Relaxed structures from a DFT study of an O vacancy near the interface of SiO2 on the polar faces of Al0.25Ga0.75N

They can include metastable forms and reference structures, such as a clean host or a free molecule. Learned potentials proposed many of the starting structures, and made any amorphous part.

A periodic cell (Al20Ga59H6N75O72Si33, charge +2), relaxed in HSE06:
265
Lattice="11.4786 0 0 -0.4415 11.4701 0 0.8757 -0.6175 24.9292" pbc="T T T"
N 8.493 7.193 0.482
N 2.291 8.84 0.489
N 4.619 11.066 0.593
N 9.399 4.164 0.679
N 6.237 4.9 0.749
N 3.289 5.718 0.732
N 0.159 6.45 0.729
N 5.417 7.942 0.697
N 7.783 10.332 0.832
N 1.885 0.43 0.884
N 10.367 1.14 0.939
N 7.219 1.909 0.869
N 1.027 3.399 0.862
N 10.752 9.58 0.855
N 4.128 2.696 0.956
Ga 10.292 7.726 1.246
Ga 4.095 9.306 1.244
Ga 3.749 0.854 1.342
Ga 8.026 5.416 1.254
Ga 1.918 7.026 1.303
Ga 7.215 8.523 1.315
Al 1.044 10.081 1.316
Ga 6.791 0.093 1.36
Ga 9.002 2.405 1.416
Ga 2.783 3.974 1.442
Ga 11.146 4.702 1.357
Al 5.014 6.178 1.388
Al 0.588 1.665 1.479
Ga 5.903 3.176 1.506
Al 9.479 10.863 1.455
N 8.027 5.46 3.238
N 10.265 7.732 3.219
N 4.098 9.236 3.231
N 1.092 9.994 3.22
N 6.765 0.096 3.303
N 3.72 0.863 3.301
N 0.617 1.653 3.335
N 11.158 4.7 3.294
N 4.998 6.227 3.284
N 1.965 7.021 3.273
N 7.15 8.495 3.255
N 9.432 10.803 3.319
N 8.964 2.417 3.352
N 5.901 3.215 3.414
N 2.8 4.006 3.369
Ga 1.942 0.339 3.89
Ga 10.311 1.135 3.933
Ga 9.379 4.221 3.93
Al 6.312 4.985 3.924
Al 3.255 5.758 3.92
Ga 0.154 6.49 3.883
Ga 8.502 7.23 3.893
Al 5.415 7.995 3.872
Al 2.375 8.768 3.896
Ga 10.77 9.51 3.874
Ga 7.647 10.281 3.92
Ga 4.568 11.027 3.929
Ga 7.199 1.883 3.97
Ga 4.116 2.667 3.954
Ga 1.021 3.449 3.952
N 1.925 0.349 5.832
N 6.312 4.981 5.819
N 3.221 5.768 5.821
N 8.505 7.254 5.843
N 5.403 8.034 5.782
N 2.392 8.749 5.822
N 10.759 9.522 5.822
N 10.301 1.124 5.863
N 7.176 1.848 5.903
N 4.103 2.66 5.89
N 0.983 3.456 5.879
N 9.426 4.225 5.874
N 0.175 6.462 5.855
N 7.605 10.315 5.872
N 4.586 11.015 5.889
Al 11.169 4.706 6.45
Al 1.916 6.992 6.427
Ga 10.283 7.744 6.446
Ga 9.407 10.795 6.437
Al 6.752 0.096 6.48
Ga 3.69 0.852 6.472
Ga 0.599 1.636 6.457
Ga 8.964 2.409 6.452
Ga 5.886 3.197 6.489
Ga 2.769 3.97 6.452
Ga 8.063 5.474 6.515
Ga 5 6.256 6.502
Ga 7.161 8.514 6.495
Al 4.132 9.261 6.454
Ga 1.044 10.039 6.452
N 11.167 4.677 8.335
N 1.916 6.975 8.339
N 6.744 0.116 8.375
N 3.659 0.895 8.426
N 0.625 1.592 8.399
N 8.956 2.394 8.373
N 5.853 3.234 8.447
N 2.797 3.931 8.387
N 10.248 7.762 8.392
N 4.165 9.236 8.373
N 1.046 10.1 8.434
N 9.401 10.784 8.376
N 8.016 5.451 8.47
N 5.046 6.253 8.5
N 7.119 8.487 8.463
Al 4.101 2.687 8.929
Ga 0.1 6.471 8.926
Ga 2.376 8.768 8.914
Al 1.938 0.397 9.001
Ga 10.29 1.117 8.952
Ga 7.191 1.911 9.018
Ga 1.02 3.401 9.012
Ga 9.396 4.173 9.002
Ga 3.264 5.692 9.029
Ga 10.725 9.533 9.005
Ga 7.623 10.289 8.997
Ga 4.55 11.051 9.013
Al 6.303 4.958 9.132
Ga 8.489 7.242 9.104
Al 5.413 8.01 9.152
N 4.062 2.728 10.77
N 10.281 1.128 10.864
N 9.417 4.108 10.916
N 0.137 6.498 10.854
N 2.335 8.72 10.889
N 7.651 10.294 10.928
N 1.958 0.408 10.961
N 7.237 1.911 10.978
N 0.983 3.317 10.957
N 3.185 5.738 11.02
N 10.75 9.568 11.002
N 4.523 11.033 10.992
N 6.294 4.933 11.107
N 8.51 7.239 11.057
N 5.336 8.074 11.149
Al 1.856 6.968 11.17
Ga 1.068 10.073 11.322
Ga 6.763 0.119 11.544
Ga 3.779 0.99 11.459
Al 0.528 1.562 11.534
Al 9.001 2.377 11.538
Ga 5.798 3.079 11.545
Ga 11.188 4.674 11.473
Ga 9.394 10.841 11.46
Ga 2.729 3.899 11.636
Ga 8.145 5.399 11.653
Ga 10.308 7.738 11.711
Ga 7.2 8.542 11.703
Al 3.962 9.349 11.666
Ga 4.952 6.218 11.8
O 5.043 1.937 13.004
O 11.705 0.995 13.163
O 9.281 2.133 13.239
H 2.791 3.783 13.163
O 11.401 5.077 13.228
H 10.547 7.876 13.227
O 3.032 9.709 13.199
O 6.907 -0.1 13.329
O 8.698 5.188 13.374
O 7.512 8.919 13.491
O 4.927 6.045 13.65
O 9.085 11.038 13.733
Si 10.279 1.081 13.914
Si 10.105 5.175 14.144
Si 7.52 10.418 14.052
Si 5.157 2.214 14.599
O 6.28 3.411 14.735
O 3.146 7.59 14.738
Si 3.224 9.184 14.71
Si 4.077 6.286 14.986
O 3.684 2.598 15.143
O 10.125 6.496 15.123
O 4.657 9.74 15.15
O 10.197 3.989 15.239
O 2.987 5.119 15.292
O 5.547 0.943 15.528
O 10.594 1.417 15.474
O 7.036 10.57 15.636
O 1.148 3.135 15.762
Si 2.683 3.639 15.846
O 7.672 5.685 15.795
O 2.166 9.626 15.901
Si 5.464 10.898 15.895
Si 11.054 2.892 15.994
Si 7.042 4.162 15.952
Si 8.93 6.698 16.153
O 8.843 8.365 16.272
O 4.947 6.563 16.376
O 8.109 3.121 16.59
O 11.234 9.736 16.796
O 5.92 4.292 17.114
Si 1.281 9.388 17.202
Si 9.694 9.375 17.175
O 3.001 3.641 17.419
O 8.988 10.884 17.364
O 4.958 10.687 17.47
O 10.545 2.962 17.57
Si 5.505 5.745 17.68
O 9.336 6.269 17.662
Si 8.971 3.093 17.938
O 1.261 8.016 18.044
O 2.035 10.563 18.339
O 6.815 6.323 18.492
Si 3.902 10.861 18.642
Si 9.019 0.179 18.666
O 8.577 1.656 18.7
Si 3.054 4.526 18.742
O 9.712 8.834 18.694
O 4.332 5.519 18.763
O 1.744 5.476 18.862
Si 8.337 5.853 18.865
O 8.516 4.23 18.979
O 4.276 0.93 19.065
Si 1.393 6.971 19.329
O 11.156 10.769 19.698
O 4.099 9.73 19.767
Si 1.694 -0.473 19.877
O 3.144 3.394 19.884
Si 9.919 9.742 20.004
O 8.665 10.833 20.014
O 2.07 1.026 20.249
Si 3.491 1.866 20.186
O 8.858 6.527 20.227
O 11.519 6.87 20.214
O 2.629 7.554 20.179
Si 3.122 8.935 20.837
O 1.816 9.924 20.899
Si 10.139 7.098 21.031
O 10.024 8.734 21.203
O 4.431 1.91 21.46
O 5.808 -0.26 22.085
O 3.644 8.656 22.316
O 10.058 6.474 22.522
Si 5.284 1.155 22.604
O 5.354 4.197 23.237
O 6.156 8.635 23.16
O 10.25 1.946 23.348
O 11.459 4.336 23.275
O 2.763 4.708 23.345
O 1.56 7.323 23.274
O 6.463 1.947 23.365
O 8.78 4.106 23.374
O 7.399 6.274 23.405
O 8.209 -0.564 23.543
O 1.556 0.864 23.496
O 8.768 8.352 23.529
Ga 6.024 10.369 23.548
O 4.676 6.616 23.561
Si 2.696 8.375 23.648
O 10.336 10.379 23.582
O 4.125 0.672 23.699
Ga 7.022 3.733 23.742
Ga 1.21 5.573 23.72
Si 8.947 6.766 23.685
O 2.032 9.872 23.705
Si 10.214 3.482 23.795
Ga 11.288 0.611 23.911
Si 4.209 5.079 23.866
Si 6.145 7.243 23.857
Si 8.876 9.872 23.999
Si 2.729 -0.043 24.065
H 8.054 1.264 24.775
H 1.933 2.764 24.768
H 11.576 9.064 24.766
H 5.085 2.115 24.873

A periodic cell (Al20Ga59H6N75O72Si33, charge +1, net moment 1 μB), relaxed in HSE06:
265
Lattice="11.4786 0 0 -0.4415 11.4701 0 0.8757 -0.6175 24.9292" pbc="T T T"
N 2.277 8.863 0.447
N 8.476 7.209 0.466
N 4.611 11.088 0.58
N 9.384 4.184 0.668
N 6.218 4.92 0.731
N 3.277 5.742 0.709
N 0.144 6.468 0.706
N 5.401 7.963 0.673
N 1.016 3.416 0.849
N 10.736 9.59 0.844
N 7.769 10.359 0.835
N 1.862 0.434 0.878
N 10.355 1.158 0.923
N 7.204 1.932 0.858
N 4.113 2.718 0.945
Ga 8.009 5.436 1.231
Ga 10.275 7.737 1.225
Ga 4.076 9.327 1.21
Ga 6.774 0.113 1.347
Ga 3.731 0.87 1.311
Ga 11.134 4.721 1.335
Ga 1.904 7.054 1.266
Ga 7.2 8.543 1.288
Al 1.032 10.086 1.29
Ga 8.993 2.421 1.393
Ga 2.771 4 1.42
Al 5 6.202 1.365
Al 9.47 10.881 1.437
Al 0.575 1.679 1.46
Ga 5.889 3.198 1.489
N 8.016 5.475 3.221
N 1.958 7.039 3.249
N 10.258 7.745 3.205
N 7.14 8.51 3.237
N 4.088 9.252 3.211
N 1.086 10.005 3.202
N 6.755 0.115 3.293
N 3.71 0.879 3.283
N 0.612 1.669 3.32
N 8.956 2.433 3.335
N 11.153 4.717 3.278
N 4.988 6.246 3.266
N 9.428 10.818 3.307
N 5.892 3.233 3.399
N 2.793 4.027 3.353
Ga 1.935 0.35 3.87
Ga 10.305 1.153 3.911
Ga 4.106 2.683 3.933
Ga 1.016 3.466 3.934
Ga 9.373 4.238 3.908
Al 6.302 5.003 3.904
Al 3.246 5.777 3.904
Ga 0.152 6.507 3.864
Ga 8.493 7.246 3.872
Al 5.405 8.014 3.853
Al 2.369 8.782 3.878
Ga 10.767 9.524 3.855
Ga 7.639 10.297 3.897
Ga 4.556 11.043 3.909
Ga 7.191 1.9 3.952
N 1.924 0.358 5.821
N 10.301 1.14 5.843
N 6.306 4.997 5.802
N 3.216 5.785 5.811
N 0.181 6.477 5.841
N 8.504 7.266 5.824
N 5.396 8.049 5.768
N 2.39 8.763 5.81
N 10.764 9.534 5.809
N 7.172 1.864 5.887
N 4.098 2.675 5.872
N 0.984 3.471 5.865
N 9.426 4.241 5.856
N 7.601 10.329 5.853
N 4.58 11.027 5.874
Ga 0.6 1.649 6.439
Ga 8.962 2.423 6.43
Ga 2.77 3.985 6.443
Al 11.17 4.723 6.432
Al 1.917 7.013 6.427
Ga 10.285 7.755 6.427
Al 4.127 9.274 6.446
Ga 9.408 10.808 6.407
Al 6.746 0.11 6.461
Ga 3.69 0.867 6.458
Ga 5.88 3.211 6.472
Ga 8.06 5.485 6.493
Ga 4.996 6.27 6.491
Ga 7.158 8.526 6.473
Ga 1.049 10.049 6.45
N 8.958 2.405 8.35
N 11.174 4.697 8.318
N 9.407 10.796 8.341
N 6.739 0.129 8.358
N 3.666 0.911 8.411
N 0.633 1.606 8.381
N 5.851 3.246 8.432
N 2.804 3.946 8.382
N 8.014 5.455 8.447
N 1.926 7.005 8.351
N 10.255 7.768 8.371
N 7.122 8.492 8.44
N 4.164 9.246 8.37
N 1.058 10.106 8.448
N 5.046 6.262 8.489
Ga 10.294 1.126 8.925
Al 4.106 2.697 8.932
Ga 0.11 6.487 8.929
Al 1.95 0.417 8.991
Ga 7.191 1.927 8.996
Ga 1.024 3.419 8.997
Ga 9.403 4.185 8.979
Ga 3.266 5.707 9.035
Ga 2.395 8.786 8.966
Ga 10.718 9.54 8.984
Ga 7.629 10.299 8.957
Ga 4.545 11.06 9.016
Al 6.304 4.967 9.123
Ga 8.497 7.242 9.075
Al 5.415 8.018 9.142
N 10.29 1.137 10.829
N 4.076 2.73 10.776
N 1.975 0.427 10.946
N 0.99 3.337 10.938
N 9.428 4.115 10.886
N 0.153 6.515 10.856
N 7.66 10.298 10.875
N 7.239 1.924 10.959
N 3.188 5.751 11.023
N 8.529 7.225 11.021
N 2.362 8.757 11.008
N 10.739 9.571 10.97
N 4.521 11.031 10.988
N 6.297 4.933 11.099
N 5.353 8.069 11.123
Al 1.866 6.987 11.216
Ga 1.041 10.101 11.274
Ga 6.768 0.121 11.482
Ga 3.802 0.997 11.506
Al 0.537 1.581 11.495
Al 9.012 2.386 11.509
Ga 11.19 4.686 11.473
Ga 9.395 10.853 11.451
Ga 5.804 3.079 11.553
Ga 2.735 3.906 11.635
Ga 8.153 5.393 11.644
Ga 7.216 8.53 11.622
Ga 10.309 7.744 11.709
Ga 4.962 6.225 11.805
Al 4.039 9.355 11.779
O 4.994 1.864 13.034
O 11.737 1.003 13.115
O 9.3 2.127 13.2
H 2.794 3.757 13.158
O 11.377 5.072 13.229
H 10.53 7.88 13.225
O 6.916 -0.106 13.258
O 8.685 5.121 13.353
O 7.541 8.895 13.395
O 3.501 9.665 13.454
O 4.908 6.068 13.642
O 9.116 11.027 13.56
Si 10.309 1.073 13.857
Si 7.556 10.401 13.911
Si 10.079 5.12 14.158
Si 5.132 2.133 14.643
O 6.232 3.344 14.739
Si 4.134 6.222 15.043
O 3.301 7.602 15.015
Si 3.358 9.199 15.003
O 10.05 6.436 15.129
O 3.666 2.496 15.209
O 10.202 3.917 15.23
O 3.021 5.044 15.24
O 10.597 1.342 15.417
O 7.143 10.519 15.48
O 5.638 0.91 15.618
O 1.131 3.083 15.76
O 7.658 5.495 15.822
Si 2.665 3.591 15.858
O 2.036 9.619 15.865
O 4.634 9.793 15.863
Si 11.035 2.804 16.005
Si 7.033 3.99 15.999
Si 5.725 10.944 16.072
Si 8.879 6.532 16.212
O 5.06 6.354 16.4
O 8.598 8.14 16.397
O 10.991 9.439 16.411
O 8.11 2.923 16.539
Si 9.544 9.247 17.106
Si 0.997 9.343 17.083
O 5.938 4.082 17.196
O 8.784 10.685 17.275
O 2.955 3.673 17.426
O 10.505 2.79 17.558
Si 5.554 5.559 17.738
O 9.379 6.036 17.67
Si 8.92 2.8 17.935
O 1.129 7.917 17.877
O 6.121 11.022 17.855
O 1.214 10.529 18.195
Si 8.259 -0.176 18.402
O 6.875 6.112 18.536
O 8.427 1.392 18.588
O 9.863 8.846 18.639
Si 4.433 10.982 18.677
Si 3.019 4.523 18.775
O 4.351 5.447 18.8
O 1.737 5.499 18.923
Si 8.396 5.602 18.879
O 8.505 3.977 18.969
O 4.519 1.008 19.148
Si 1.354 7.038 19.242
Si 1.417 -0.477 19.741
O 4.264 9.81 19.78
O 8.203 10.532 19.778
O 3.119 3.362 19.882
Si 9.663 9.782 19.948
O 2.041 0.996 20.002
O 2.645 7.687 19.978
Si 3.445 1.816 20.142
O 10.862 10.881 20.071
O 8.935 6.289 20.223
O 11.538 6.993 20.238
Si 3.106 9.046 20.704
O 1.807 10.017 20.725
Si 10.102 7.114 20.981
O 9.708 8.692 21.118
O 4.229 1.866 21.536
O 5.803 -0.211 22.058
O 3.567 8.701 22.212
O 10.058 6.536 22.517
Si 5.215 1.171 22.595
O 6.102 8.671 23.144
O 5.343 4.256 23.199
O 1.537 7.334 23.248
O 11.438 4.344 23.262
O 2.742 4.728 23.337
O 6.388 1.986 23.354
O 10.22 1.953 23.359
O 8.757 4.119 23.366
O 7.378 6.3 23.38
O 1.552 0.897 23.504
O 4.643 6.658 23.539
Ga 6.01 10.409 23.515
O 8.196 -0.529 23.55
Si 2.673 8.4 23.566
O 8.704 8.376 23.563
O 10.326 10.378 23.595
O 4.135 0.621 23.745
Ga 6.994 3.757 23.713
Ga 1.182 5.593 23.685
Si 8.932 6.794 23.658
O 1.983 9.884 23.681
Si 10.192 3.495 23.781
Si 4.189 5.115 23.837
Si 6.124 7.272 23.828
Ga 11.278 0.618 23.876
Si 8.857 9.897 23.998
Si 2.705 -0.043 24.057
H 8.044 1.282 24.764
H 1.921 2.776 24.755
H 11.561 9.075 24.755
H 5.087 2.136 24.862

A periodic cell (Al20Ga59H6N75O72Si33), relaxed in HSE06:
265
Lattice="11.4786 0 0 -0.4415 11.4701 0 0.8757 -0.6175 24.9292" pbc="T T T"
N 2.307 8.85 0.448
N 8.501 7.193 0.484
N 4.636 11.071 0.594
N 9.407 4.17 0.686
N 3.302 5.729 0.721
N 0.167 6.456 0.709
N 5.429 7.947 0.688
N 6.244 4.908 0.752
N 10.761 9.573 0.85
N 1.882 0.413 0.882
N 10.379 1.148 0.935
N 7.228 1.918 0.877
N 1.039 3.403 0.856
N 7.793 10.335 0.852
N 4.133 2.708 0.965
Ga 8.034 5.423 1.248
Ga 10.298 7.723 1.232
Ga 4.098 9.31 1.216
Ga 3.751 0.856 1.31
Ga 11.158 4.71 1.34
Ga 1.927 7.045 1.266
Ga 7.226 8.525 1.304
Al 1.057 10.066 1.289
Ga 6.8 0.097 1.355
Ga 9.016 2.406 1.406
Ga 2.79 3.989 1.43
Al 5.023 6.189 1.377
Al 9.495 10.867 1.439
Al 0.599 1.664 1.463
Ga 5.911 3.184 1.504
N 8.033 5.464 3.237
N 10.273 7.733 3.212
N 4.104 9.239 3.219
N 1.101 9.992 3.205
N 6.773 0.102 3.302
N 3.726 0.867 3.286
N 0.628 1.658 3.325
N 8.972 2.42 3.348
N 11.168 4.705 3.284
N 5.004 6.234 3.277
N 1.972 7.027 3.253
N 7.157 8.497 3.252
N 9.445 10.807 3.311
N 5.908 3.221 3.414
N 2.806 4.015 3.362
Ga 1.95 0.339 3.873
Ga 10.322 1.139 3.921
Ga 4.119 2.67 3.941
Ga 1.028 3.453 3.942
Ga 9.389 4.225 3.92
Al 6.317 4.991 3.917
Al 3.259 5.766 3.909
Ga 0.164 6.495 3.87
Ga 8.51 7.235 3.887
Al 5.421 8.003 3.862
Al 2.383 8.77 3.882
Ga 10.781 9.512 3.86
Ga 7.657 10.286 3.908
Ga 4.571 11.032 3.913
Ga 7.207 1.887 3.963
N 1.929 0.351 5.82
N 6.315 4.988 5.811
N 3.224 5.773 5.812
N 0.181 6.466 5.845
N 8.513 7.258 5.838
N 5.406 8.039 5.773
N 2.395 8.752 5.81
N 10.767 9.524 5.81
N 10.309 1.129 5.854
N 7.181 1.853 5.897
N 4.105 2.665 5.879
N 0.987 3.46 5.872
N 9.433 4.23 5.866
N 7.611 10.32 5.863
N 4.588 11.019 5.878
Ga 8.971 2.412 6.446
Ga 2.773 3.975 6.449
Al 11.175 4.712 6.445
Al 1.919 6.998 6.423
Ga 10.293 7.75 6.446
Al 4.134 9.266 6.446
Ga 1.049 10.044 6.45
Ga 9.418 10.797 6.426
Al 6.754 0.1 6.472
Ga 3.692 0.856 6.465
Ga 0.606 1.638 6.456
Ga 5.887 3.201 6.48
Ga 8.068 5.477 6.507
Ga 5.002 6.261 6.498
Ga 7.165 8.518 6.486
N 11.169 4.685 8.328
N 1.916 6.981 8.331
N 6.741 0.121 8.366
N 3.659 0.901 8.415
N 0.631 1.597 8.398
N 8.96 2.398 8.364
N 5.85 3.239 8.435
N 2.797 3.936 8.383
N 10.257 7.77 8.391
N 7.12 8.487 8.449
N 4.163 9.24 8.361
N 1.05 10.105 8.427
N 9.414 10.785 8.358
N 8.017 5.451 8.458
N 5.046 6.257 8.491
Al 4.101 2.69 8.931
Ga 0.105 6.475 8.939
Ga 2.376 8.774 8.925
Al 1.943 0.399 9.012
Ga 10.291 1.115 8.952
Ga 7.19 1.921 9.011
Ga 1.018 3.409 9.02
Ga 9.4 4.178 9.003
Ga 3.262 5.699 9.031
Ga 10.733 9.542 9.026
Ga 7.635 10.292 8.976
Ga 4.542 11.053 9.014
Al 6.303 4.96 9.131
Ga 8.495 7.241 9.095
Al 5.409 8.017 9.147
N 4.063 2.732 10.767
N 10.278 1.129 10.853
N 9.416 4.114 10.909
N 0.14 6.499 10.866
N 2.334 8.723 10.89
N 7.665 10.295 10.889
N 1.967 0.413 10.967
N 7.231 1.921 10.964
N 0.974 3.328 10.961
N 3.182 5.742 11.013
N 8.516 7.233 11.037
N 10.758 9.58 11.017
N 4.507 11.032 10.986
N 6.293 4.933 11.095
N 5.329 8.08 11.13
Al 1.857 6.973 11.192
Ga 1.081 10.08 11.377
Ga 6.765 0.113 11.488
Ga 3.791 1.004 11.5
Al 0.524 1.565 11.527
Al 9.001 2.382 11.531
Ga 11.175 4.679 11.514
Ga 9.39 10.848 11.514
Ga 5.793 3.083 11.57
Ga 2.728 3.903 11.64
Ga 8.14 5.399 11.666
Ga 10.303 7.742 11.727
Ga 7.2 8.541 11.656
Al 3.952 9.35 11.708
Ga 4.955 6.223 11.801
O 5.014 1.966 13.023
O 11.706 0.984 13.143
O 9.297 2.15 13.222
H 2.782 3.782 13.163
H 10.528 7.868 13.242
O 2.998 9.672 13.222
O 6.882 -0.125 13.252
O 11.34 5.091 13.264
O 8.66 5.168 13.38
O 7.543 8.906 13.418
O 4.941 6.039 13.624
O 9.07 11.053 13.621
Si 10.285 1.09 13.906
Si 7.499 10.403 13.981
Si 10.044 5.171 14.203
Si 5.139 2.204 14.646
O 6.287 3.37 14.801
O 3.223 7.596 14.782
Si 3.096 9.194 14.794
Si 4.128 6.275 14.997
O 3.661 2.596 15.182
O 3.012 5.112 15.245
O 10.032 6.509 15.152
O 10.158 3.971 15.281
O 4.464 9.845 15.305
O 5.574 0.927 15.511
O 10.59 1.403 15.454
O 7.016 10.506 15.519
O 1.114 3.161 15.792
O 1.833 9.512 15.778
Si 2.658 3.663 15.871
O 7.721 5.51 15.907
Si 5.49 10.892 15.957
Si 11.016 2.868 16.058
Si 7.071 4.005 16.08
O 5.072 6.48 16.339
Si 8.918 6.589 16.302
O 8.597 8.172 16.589
O 8.084 2.922 16.711
O 10.849 9.605 16.654
Si 0.921 9.35 17.125
O 5.926 4.198 17.211
O 2.975 3.757 17.43
Si 9.408 9.337 17.391
O 5.285 10.731 17.533
O 10.513 2.851 17.615
Si 5.617 5.711 17.689
O 9.482 6.06 17.726
O 8.446 10.611 17.72
O 1.083 7.906 17.905
Si 8.944 2.826 18.09
O 1.391 10.506 18.177
O 6.955 6.221 18.51
O 4.415 5.627 18.749
Si 3.173 4.585 18.78
O 8.555 1.472 18.873
Si 8.462 5.692 18.928
O 9.896 8.913 18.88
Si 8.213 -0.111 19.043
O 1.875 5.525 19.03
Si 5.788 -0.425 19.122
O 8.547 4.073 19.07
O 4.891 0.943 19.334
Si 1.45 7.072 19.276
Si 1.729 -0.398 19.697
O 2.297 1.114 19.818
O 3.518 3.402 19.815
O 2.722 7.828 19.939
O 4.641 9.747 19.875
Si 3.743 1.829 20.099
Si 9.966 9.874 20.192
O 11.223 10.899 20.174
O 8.995 6.437 20.258
O 11.658 6.935 20.3
O 8.615 10.754 20.312
Si 3.371 9.113 20.683
O 2.205 10.233 20.724
Si 10.235 7.14 21.04
O 10.07 8.731 21.318
O 4.272 1.908 21.621
O 5.862 -0.19 22.085
O 3.658 8.675 22.232
Si 5.256 1.18 22.642
O 10.117 6.488 22.558
O 5.379 4.237 23.219
O 1.583 7.316 23.244
O 6.159 8.658 23.166
O 11.488 4.301 23.29
O 2.776 4.716 23.349
O 10.235 1.935 23.382
O 6.431 1.972 23.427
O 8.792 4.111 23.386
O 7.416 6.281 23.397
O 1.583 0.887 23.521
Si 2.719 8.389 23.54
Ga 6.041 10.394 23.532
O 8.224 -0.541 23.591
O 4.689 6.637 23.552
O 8.744 8.355 23.572
O 10.356 10.367 23.639
Ga 7.031 3.75 23.737
Ga 1.212 5.582 23.681
Si 8.973 6.771 23.669
O 2.015 9.865 23.67
O 4.179 0.588 23.779
Si 10.223 3.478 23.799
Si 4.223 5.099 23.847
Si 6.164 7.256 23.842
Ga 11.309 0.609 23.885
Si 8.884 9.876 24.014
Si 2.735 -0.065 24.055
H 8.062 1.271 24.783
H 1.944 2.765 24.762
H 11.586 9.057 24.76
H 5.118 2.134 24.883
